{"formula": "hydrogen-passivated Si(100)-2×1 surface with one hydrogen atom on each dimer atom", "case": "etch step (*Si)2(*SiH)SnF + HF(g) → (*Si)2SnF2 + *SiH2 (HF breaking the Sn-Si dimer bond; Sn in place of the reacting Si atom), simulation box with 1.18 nm² in-plane area", "xc": "HSE06-D3(BJ)//r2SCAN+rVV10 with a ωB97M-V cluster correction", "remark": "r2SCAN+rVV10 missed its lab check on barriers", "barrier height ΔE‡ above the adsorbed pre-reaction complex [eV]": 1.52, "transition-state energy relative to the separated reactants [eV]": 0.96, "reverse barrier height [eV]": 1.48}
{"formula": "dried amorphous SiO2, with strained, exposed Si and 1.4 free OH per nm²", "case": "reaction PH2(tBu) → C4H10P* + H* (by P-H scission, with the H going to the surface's O, opening one of the surface's Si-O bonds; PH2(tBu) = (tert-butyl)phosphine), 1.45 nm² cell", "xc": "rev-vdW-DF2//r2SCAN+rVV10", "remark": "r2SCAN+rVV10 missed its lab check on barriers; one patch of a glass that a learned potential made; the slab has a lower form", "barrier height measured from the adsorbed state [eV]": 0.91, "transition-state energy relative to the separated reactants [eV]": -0.27}
{"formula": "Si0.5Ge0.5(100)-(2×1), with one H on each dimer atom", "case": "etch step (*Ge)(*GeH)(*Si)SiF + HF(g) + H2O(g) → (*Ge)(*Si)SiF2 + *GeH2 + H2O(g) (HF breaking the Si-Ge dimer bond, with H2O as the proton's relay), at a site where one Si atom starts bonded to F at 1.61, Si at 2.36, Ge at 2.39, Ge at 2.45 Å, 1.22 nm² cell", "xc": "r2SCAN+rVV10", "remark": "this method missed its lab check on barriers; a higher saddle may lie on the way; a lower path may exist; one random arrangement of the alloy; the saddle covers only a later part of the step", "barrier height measured from the adsorbed state [eV]": 0.83, "transition-state energy relative to the separated reactants [eV]": -0.07}
{"formula": "β-Si₃N₄(0001) with NH₂ and NH coverages of 6.0 and 6.0 nm⁻²", "case": "etch step (*N)2(*NH)SiF + H2O(g) → (*N)2SiF(OH)···*NH2 (H2O adding across the Si-N back bond (to *NH); biaxially strained by +4%), simulation box with 1.62 nm² in-plane area", "xc": "HSE06-D3(BJ)//r2SCAN+rVV10 with a ωB97M-V cluster correction", "remark": "r2SCAN+rVV10 missed its lab check on barriers", "barrier height ΔE‡ above the adsorbed pre-reaction complex [eV]": 1.63, "transition-state energy relative to the separated reactants [eV]": 1.22, "reverse barrier height [eV]": 0.70}
{"formula": "amorphous Al2O3 with 7.2 OH per nm²", "case": "reaction O-H* + CoCp(CO)2 → O-Co(CO)2* + CpH (CoCp(CO)2 = dicarbonyl(cyclopentadienyl)cobalt), 1.11 nm² cell", "xc": "HSE06-D3(BJ)//r2SCAN+rVV10", "remark": "r2SCAN+rVV10 missed its lab check on barriers; includes a surface proton's move; one patch of a glass that a learned potential made; the slab has a lower form", "barrier height measured from the adsorbed state [eV]": 1.64}
{"formula": "bare Ru(0001) slab", "case": "reaction aniline → NHPh* + H* (by N-H scission), 1.01 nm² of surface per supercell", "xc": "RPBE//r2SCAN+rVV10", "remark": "r2SCAN+rVV10 missed its lab check on barriers", "barrier height measured from the adsorbed state [eV]": 0.90, "transition-state energy relative to the separated reactants [eV]": 0.02}
{"formula": "hydroxylated m-ZrO₂(1̄11) surface (4.5 bridging OH/nm²)", "case": "reaction MoCl5 → MoCl4* + Cl*, 1.33 nm² of surface per supercell", "xc": "optB88-vdW//r2SCAN+rVV10", "remark": "r2SCAN+rVV10 missed its lab check on barriers; an unconfirmed saddle; includes a rearrangement of the surface; other bonds change too; the saddle may be that of another motion", "barrier height measured from the adsorbed state [eV]": 0.28}
{"formula": "H-covered Ge(001)-2×1, strained by −3.0% in its plane", "case": "reaction H* + H* → H2(g) (recombinative desorption) with one atom from each of two neighbouring top atoms that aren't dimerised (GeH-H and GeH-H), 2.41 nm² cell", "xc": "rev-vdW-DF2//r2SCAN+rVV10", "remark": "r2SCAN+rVV10 missed its lab check on barriers; a lower path may exist", "reaction barrier [eV]": 1.88, "E_a,rev (from adsorbed products) [eV]": 2.04}